{"compound": "monoclinic MgGeO3(110) on SiC(110) (F-43m)", "method": "r2SCAN+rVV10", "ideal work of separation (W_sep) [J/m2]": 2.39, "shortest nearest-neighbor distance across the interface [Å]": 1.68, "interface dipole potential step ΔV [eV]": -0.08}
{"compound": "tetragonal CoSn2(100) on rhombohedral SbI3(0001)", "method": "r2SCAN+rVV10", "remark": "this method failed a lab check: work of separation", "ideal work of separation (W_sep) [J/m2]": 0.26}
{"compound": "R3m MoS2(0001) on P-4m2 Si3Ge(112) [diamond structure (110)]", "method": "r2SCAN+rVV10", "ideal work of separation (W_sep) [J/m2]": 0.29, "shortest nearest-neighbor distance across the interface [Å]": 3.15, "interface dipole potential step ΔV [eV]": 0.18}
{"compound": "cubic BaNbO3(100) on rhombohedral Ba2NF(10-14)", "method": "r2SCAN+rVV10", "remark": "this method failed a lab check: work of separation", "ideal work of separation (W_sep) [J/m2]": 2.90}
{"compound": "Pt(111) deposited on Re-terminated ReB2(0001) (rhenium diboride type)", "method": "r2SCAN+rVV10", "separation work [J/m2]": 5.94, "wetting angle [°]": 0, "equilibrium interfacial distance d_0 [Å]": 2.10}
{"compound": "TiN(001) on Nb2C(0001) (anti-CdI2 structure)", "method": "r2SCAN+rVV10", "separation work [J/m2]": 3.05, "work of adhesion (capped at twice the metal surface energy) [J/m2]": 3.05, "wetting angle [°]": 45, "equilibrium interfacial distance d_0 [Å]": 2.20}
{"compound": "cubic NbC(100) on rhombohedral Bi4Te3(01-15)", "method": "r2SCAN+rVV10", "remark": "this method failed a lab check: work of separation", "ideal work of separation (W_sep) [J/m2]": 0.81}
{"compound": "rhombohedral CaPdF6(11-20) on tetragonal PrOCl(001)", "method": "r2SCAN+rVV10", "ideal work of separation (W_sep) [J/m2]": 0.41, "shortest nearest-neighbor distance across the interface [Å]": 2.48, "interface dipole potential step ΔV [eV]": -0.45}
{"compound": "Ag(001) deposited on Ga2O3(010) (β-gallia structure)", "method": "r2SCAN+rVV10", "remark": "this method failed a lab check: a work of adhesion's change between two substrates", "separation work [J/m2]": 1.35, "work of adhesion (capped at twice the metal surface energy) [J/m2]": 1.35, "wetting angle [°]": 88}
{"compound": "NiAl(110) on GeO2(0001) (quartz structure)", "method": "r2SCAN+rVV10", "remark": "this method failed its lab check", "separation work [J/m2]": 0.30, "work of adhesion (capped at twice the metal surface energy) [J/m2]": 0.30, "wetting angle [°]": 148}
{"compound": "Sb(0001) deposited on GeO2(101) (rutile structure)", "method": "r2SCAN+rVV10", "remark": "this method failed a lab check: a work of adhesion's change between two substrates", "separation work [J/m2]": 0.40, "work of adhesion (capped at twice the metal surface energy) [J/m2]": 0.40}
{"compound": "monoclinic ZnV2O6(001) on orthorhombic ZnSiN2(100)", "method": "r2SCAN+rVV10", "ideal work of separation (W_sep) [J/m2]": 1.78, "shortest nearest-neighbor distance across the interface [Å]": 1.65, "interface dipole potential step ΔV [eV]": -0.39}
{"compound": "tetragonal MgF2(100) on cubic RuSi(100)", "method": "r2SCAN+rVV10", "ideal work of separation (W_sep) [J/m2]": 0.54, "shortest nearest-neighbor distance across the interface [Å]": 2.26, "interface dipole potential step ΔV [eV]": 0.14}
{"compound": "hexagonal NiSb(10-10) on tetragonal HfSiS(001)", "method": "r2SCAN+rVV10", "ideal work of separation (W_sep) [J/m2]": 0.33, "shortest nearest-neighbor distance across the interface [Å]": 2.92, "contact potential difference (CPD) [eV]": -0.02}
{"compound": "hexagonal YSi2(10-10) on tetragonal ZrS(001)", "method": "r2SCAN+rVV10", "ideal work of separation (W_sep) [J/m2]": 0.65, "shortest nearest-neighbor distance across the interface [Å]": 2.79, "contact potential difference (CPD) [eV]": 1.21}
{"compound": "orthorhombic VB(010) on rhombohedral Y6WO12(11-20)", "method": "r2SCAN+rVV10", "remark": "this method failed a lab check: work of separation", "ideal work of separation (W_sep) [J/m2]": 1.68}